Calculated properties

* [TiF₂(H₂O)₄]²⁺ + F⁻ = [TiF₃(H₂O)₃]⁺ + H₂O in aqueous solution: LC-ωPBE-D3(BJ)/SMD//B3LYP-D4 with no outer waters (remark: the same calculation in ωB97M-V/SMD missed its lab check; the method's mean absolute error on like measurements is 8.8 log units) log K for binding at 25 °C 30.8
* interstitial C at the asymmetric 53° grain boundary (12 -10 -2 3)/(-4 -6 10 13) in hcp Ru, MLIP stability rank 1/123 (rank 1 most stable), solute coverage 0.77 atoms/nm²: LAK + Landauer transport (remark: the same calculation in r2SCAN missed its lab check on pure metals' clean boundaries) excess specific resistance relative to the clean boundary -0.006 fΩ m², resistance-area product 0.789 fΩ m², R̄ (incident from the (12 -10 -2 3) grain) 52.0 %, R̄ (incident from the (-4 -6 10 13) grain) 59.2 %, conductance per area from the Landauer formula 0.7049 ×10¹⁵ S/m²
* Ta2C (P-3m1), dissolved Si, rich limits set by the pure elements or spontaneous vacancies, ignoring other compounds: r²SCAN (remark: this method missed its lab check) activation energy for Ta-vacancy-mediated diffusion at equilibrium under Ta-rich conditions, referenced to the most stable site 9.17 eV, C-rich equilibrium activation enthalpy of diffusion via V_Ta, with its most stable site as the zero of energy 6.94 eV
* P6_3mc GaN with a substitutional Si_Ga concentration of 9.2×10²⁰ cm⁻³ (2.08% of Ga sites), periodic neutral impurities, r2SCAN lattice of the undoped host, spin-orbit coupling neglected: r²SCAN (remark: the same calculation in HSE06 missed its lab check) calculated Δ(EC − EV) of the pristine host with the same density n of jellium-compensated electrons -0.017 eV, upward shift of the absorption onset energy (pristine host, same electron density, uniform neutralising background) 1.316 eV, optical effective mass of the undoped host with the same number of electrons added in a jellium background 0.419 mₑ, bare plasma energy of the jellium-doped host at the same electron density 1.73 eV
* bare tetragonal SrTiO3(001), TiO2-ended, etch step *TiF + HF(g) → *TiF-F + H (on 1 O) (HF splitting its H-F bond; once the site has reacted with 1 HF), 1.21 nm² cell: transition-state theory on rev-vdW-DF2//r²SCAN+rVV10 (remark: not checked against measurements; a barrierless path may exist; a higher saddle may lie on the way; a lower path may exist; a surface atom is also pulled from its site) log10 of the rate per vacant site in s⁻¹ for barrier crossing from the gas phase, 1 Torr and 250 °C 1.2, log10 of the rate per vacant site in s⁻¹ for barrier crossing from the gas phase, 1 Torr and 600 °C 1.6, log10 of the unimolecular rate constant in s⁻¹ at 25 °C, adsorbed state to transition state -3.4, log10 of the unimolecular rate constant in s⁻¹ at 250 °C, adsorbed state to transition state 3.6, log10 of the unimolecular rate constant in s⁻¹ at 600 °C, adsorbed state to transition state 7.2
* surface reaction CHCHCHCHCHCHCHCH(ads) + O(ads) → CHCHCHCHCHCHCCH(ads) + OH(ads) on Cu(111): harmonic transition-state theory on optB88-vdW//rev-vdW-DF2 (remark: the same calculation in rev-vdW-DF2 missed its lab check on barriers) common logarithm of the rate constant of the forward reaction in s⁻¹ per site, at 200 °C and unit coverages 1.9, common logarithm of the rate constant of the forward reaction in s⁻¹ per site, at 300 °C and unit coverages 3.9, common logarithm of the rate constant of the forward reaction in s⁻¹ per site, at 400 °C and unit coverages 5.3, log10(k_rev/s⁻¹) at 300 °C, per site at unit coverages 2.9
* dried amorphous SiO2, with strained, exposed Si and 1.4 free OH per nm², C atom (in C3H8N; bonded to 3 H and N) of reacted Zr(NEtMe)4 (split into C9H24N3Zr (on O and Si) and C3H8N (on Si)), coverage 0.69 per nm²: r²SCAN ΔSCF on r²SCAN+rVV10 geometries (remark: not checked against measurements; one small patch, and a learned potential made the glass; the surface is metastable, as it has a lower form; other products may be lower) shift in carbon 1s binding energy from that of carbon bonded to 3 H and N in gaseous tetrakis(ethylmethylamino)zirconium -0.52 eV, initial-state part of the C 1s shift (relative to C bonded to 3 H and N in gaseous Zr(NEtMe)4) -0.08 eV, final-state (screening) part of the C 1s shift (relative to C bonded to 3 H and N in gaseous Zr(NEtMe)4) -0.44 eV
* B2H6 adsorbed on bare Ta(110), coverage 0.81 per nm², reacted: split into 2 × BH2 (on Ta) and 2 × H (on Ta), 4 B-H bonds opened: RPBE (remark: the same calculation in r2SCAN+rVV10 missed its lab check) reactive chemisorption energy, gas-phase reference (negative = exothermic) -3.80 eV
* the gas-phase dissociation SiFCl → SiCl + F: r²SCAN-D4//ωB97X-D3(BJ) (remark: not checked against measurements) bond dissociation energy at 0 K 6.24 eV
* gaseous AlCl2(SH), name: dichloro(sulfanyl)aluminium: ωB97X-D3(BJ) Hirshfeld atomic charge of Al 0.50 e, Hirshfeld atomic charge of each Cl -0.19 e, q_Hirshfeld(SH) -0.12 e
* hydrolysis of the Si–O bond in the SiO₂ cluster model Si(OH)₃-OSiH₃ by H2O in aqueous solution, microsolvated by 4 additional waters, in pure water, associative channel: ωB97M-V/C-PCM//B3LYP-D4 (remark: this method missed its lab check; in ωB97M-V/SMD it lies below a neighboring minimum, so is no barrier from that side) TS2 free energy referenced to the free reactants (H-transfer step, T = 25 °C) 84.3 kJ/mol, free energy of the third transition state (Si-O bond breaking) with respect to the isolated reactants at 25 °C 73.1 kJ/mol
* reaction TiCl₂Br(g) → TiCl₂(g) + Br(g): ωB97M-V//ωB97X-D3(BJ) (remark: not checked against measurements) bond dissociation energy at 0 K 3.63 eV
* gaseous SiH3Me, name: methylsilane: ωB97X-D3(BJ) silicon–hydrogen distance (centre to ligand) 1.486 Å, r(Si-C) 1.872 Å, C–Si–H angle 111 degrees, H–Si–H angle 108 degrees
* gas-phase dissociative ionization e⁻ + pyrazole → C3H3N2 (SMILES C1=C[N]N=C1) + H⁺ + 2 e⁻: CCSD(T)//ωB97X-D3(BJ) 0 K thermochemical limit for the reaction 18.22 eV
* amorphous InGaZnO4 of low density (5.53 g/cm³), Ga atom (bonded to 4 O at 1.80 to 1.90 Å), defect-free, quenched sample 7: r²SCAN (remark: such values missed their lab check; a learned potential made the glass) C_Q (e²qQ/h) of ⁷¹Ga 33.8 MHz, quadrupolar asymmetry parameter ηQ 0.46
* Al (Fm-3m), Mg on Al's site at the intrinsic stacking fault on (111): r²SCAN (VASP) ΔV_rel at a site remote from the fault plane 5.3 Å^3
* gallium mononitride, Ga-site Li, charge -2, atom: Ga with 4 N at 1.88 to 1.98 Å, 3.1 Å from the defect: HSE06 ΔSCF on r²SCAN geometries (remark: such values missed their lab check, which had only other elements) Ga 2p core-level shift (CLS) referenced to the ideal bulk crystal -0.98 eV
* F_O defect in a-In-Zn-O (In/Zn = 1/5), O site originally coordinated by four Zn atoms at 1.95, 1.96, 1.96 and 2.01 Å: HISS (remark: a learned potential made the glass; not checked against measurements; one site in one model; includes a lasting rearrangement of the glass) (+/-) thermodynamic transition level below the conduction band edge -1.18 eV
* gas-phase dissociative electron attachment e⁻ + Pd(allyl)(OH) → Pd(allyl) + OH⁻: B2GP-PLYP-D3(BJ)//ωB97X-D3(BJ) (remark: not checked against measurements) 0 K thermochemical limit for the reaction 1.78 eV
* clean (100) surface of TiN, MoO2Br2 adsorbed on a full inhibitor layer of butanethiol (bound by BuSH → C4H9S* + ½ H2; 5.6 per nm²), less one molecule per cell,, supercell area of 1.78 nm²: optB88-vdW//r²SCAN+rVV10 (remark: not checked against measurements; it binds more strongly between the inhibitors; its electronic state is in doubt; the reference layer relaxed to a lower form) energy change on adsorption of the intact molecule (negative if bound) -0.57 eV
* an O vacancy holding one H in amorphous In-Ga-Zn oxide (In:Ga:Zn = 1:3:2), charge -1, with H bonded to Ga at 1.60 Å, Zn at 1.82 Å, and 2.54 Å from the nearest O: r²SCAN (remark: a learned potential made the glass; this method's wavenumbers just missed their lab check) maximum harmonic vibrational wavenumber of H 1750 1/cm, net atomic charge of H from Bader analysis -0.43 e
* ZnTe (F-43m), interstitial Cr: r²SCAN+rVV10 with HSE06 band edges (remark: a lower state may be missing; the guest may have taken a host atom's site) 0–0 transition energy for hole capture starting from charge state 0 1.68 eV, reorganisation energy λ for hole capture by a centre of charge 0 1.07 eV, 300 K emission peak width (FWHM) for capture of a VBM hole by the 0 charge state 0.56 eV
* Zn and Hf co-doped wurtzite AlN (8.33% and 8.33% of cation sites, respectively), (0001) film, εxx = εyy = -3%, single SQS cell (Al₄₀Zn₄Hf₄N₄₈): HSE06 on r²SCAN+rVV10 geometries (remark: this method missed its lab check) calculated E_gap (counting any defect levels) 3.67 eV
* metathesis reaction BF₃ + AlCl₃ → BClF₂ + AlCl₂F in the gas phase: CCSD(T)//ωB97X-D3(BJ) (remark: not checked against measurements) enthalpy change of the reaction at 298 K 40.5 kJ/mol
* gas-phase insertion Si(CH3)3(N(CH3)2) + SiCl2 → CH3N(CH3)Si(CH3)2SiCl2CH3: ωB97X-D3(BJ) Hirshfeld charge on the less positive Si at the reaction site in the product 0.26 e, Hirshfeld charge on the more positive Si at the reaction site in the product 0.31 e
* NH₃-promoted aqueous-phase hydrolysis of the Si-O linkage in the SiF₃-OSiH₃ cluster representing SiO₂, extra explicit waters: 3, etchant: 1 M, mechanism: associative: ωB97M-V/C-PCM//B3LYP-D4 (remark: this method missed its lab check) ΔG_IM4 relative to the sum of the isolated reactants (adduct, T = 25 °C) 9.6 kJ/mol, Gibbs free energy change from the separated reactants to the product complex at 25 °C -22.9 kJ/mol
* In-Ga-Zn oxide (amorphous, 4:1:1 metal atomic ratio), In atom (neighbours O at 2.09, 2.14, 2.23, 2.28 and 2.29 Å; H at 2.02 Å; nearest metal Zn at 3.14 Å; 2.02 Å from the defect) at an O vacancy holding one H (charge +1; as H on metal; the missing O was bonded to 3 In and 1 Ga; nearest metals In at 2.2 Å, In at 2.2 Å, In at 2.3 Å, Ga at 2.4 Å and In at 3.1 Å): LAK ΔSCF on r²SCAN geometries (remark: not checked against measurements; a learned potential made the glass; without the cell's charged background, about 0.2 eV higher per unit of positive charge) EB(In 3d) − ⟨EB(In 3d, defect-free film)⟩ 0.15 eV
* Ru ad-cluster of 6 atoms on Ir(111), unreacted adsorbed state: PBEsol (remark: the same calculation in r2SCAN+rVV10 missed its lab check; its magnetic state differs between methods) energy of the heaped or upright form less the flat-lying form 1.21 eV
* W2C (P-31m), Ti migration by the interstitial mechanism: r²SCAN (remark: not checked against measurements) migration energy for three-dimensional diffusion 1.34 eV, E_sol of Ti at the highest saddle point (μ_Ti = E_bulk) 5.46 eV
* isolated neutral O–W atom pair, lowest-energy electronic solution found, classical scattering integral over the repulsive part of the pair potential, W impact on O at rest, energy as E_lab: scalar-relativistic r²SCAN (remark: not checked against measurements) cross-section for nuclear stopping at an energy of 1249 eV 500 eV Å², cross-section for nuclear stopping at an energy of 3747 eV 951 eV Å², cross-section for nuclear stopping at an energy of 12491 eV 1680 eV Å², cross-section for nuclear stopping at an energy of 37472 eV 2460 eV Å²
* nitrogen-doped t-HfO₂ (P42/nmc), anion-site dopant fraction 6.25%, compensating oxygen-vacancy fraction 3.12% of O sites, Hf₃₂O₅₈N₄ supercell, zero stress: PBEsol (remark: not checked against measurements; the tetragonal cell is distorted, and is tetragonal only on average) mean high-frequency relative permittivity 5.33
* gaseous B(GeH3)Cl2, name: dichloro(germyl)borane: ωB97M-V//ωB97X-D3(BJ) (remark: not checked against measurements) vertical IE 10.43 eV, adiabatic ionization potential 9.52 eV, vertical electron affinity 0.27 eV, EA_ad 0.69 eV, VDE of the anion 1.33 eV